Y₂InCu₃O₆ (C2/m, monoclinic), under 4 GPa pressure by PET-MAD-S 1.6+D3(BJ) (machine-learned potential) => average volume per atom 14.2 A^3/atom
AlCuZn₂ (P6₃/mmc, hexagonal) by PBEsol => lowest ω_opt(Γ) (< 0 if imaginary) -33.87 cm⁻¹
Mg2AlGeP (P21/m) by PBEsol+D3(BJ) (remark: doubtful: it includes the strain energy of another functional's geometry) => ΔHf -0.30 eV atom⁻¹
SrOs₂O₆ (P-31m, trigonal), (0001) biaxial strain, ε = +1.5% by PBEsol (remark: without LO-TO splitting) => highest Γ-point phonon frequency 661 cm⁻¹
CrC2 (P6/mmm) by MACE-MPA-0 (machine-learned potential) (remark: not the ground state) => average volume per atom 7.3 A^3/atom
Ag2TeI4 (I4/m), -1.6% biaxial strain in the (100) plane by MACE-MPA-0 (machine-learned potential) => average volume per atom 39.1 A^3/atom
LaAg₂SnGe (I4mm, tetragonal) by PET-OMat-S (machine-learned potential) => lowest ω_opt(Γ) (< 0 if imaginary) 38.21 cm⁻¹
Zn₂SeTe (I-42d, tetragonal) by r2SCAN => calculated minimum vertical band gap 1.734 eV [experiment: ZnSe0.5Te0.5 (alloy, F-43m): band gap 2.3 eV]
Hf3Zn2CdGa6 (C2/m) by HSE06 => average DOS within approximately ±0.4 eV of the Fermi level 0.245 states/eV per atom, enthalpy of mixing ΔH_mix from the P4/mmm end members HfZnGa₂ and HfCdGa₂ 8.910 meV atom⁻¹
Pt2GeSi (Cm) by rSCAN => average DOS within approximately ±0.2 eV of the Fermi level 0.300 states/eV per atom
AgCuZnGeSe₄ (I-4, tetragonal) by PET-OMat-S (machine-learned potential) => elastic stiffness coefficient c44 30.05 GPa, polycrystalline Poisson's ratio ν (Hill average) 0.322, polycrystalline longitudinal elastic wave velocity vl 3.951 km/s, vt (polycrystal) 2.025 km/s, Debye temperature from elastic wave velocities 233.7 K
Au2SbAsS4 (P1), -3% biaxial strain in the (010) plane by r2SCAN (remark: without LO-TO splitting) => highest Γ-point phonon frequency 412 cm⁻¹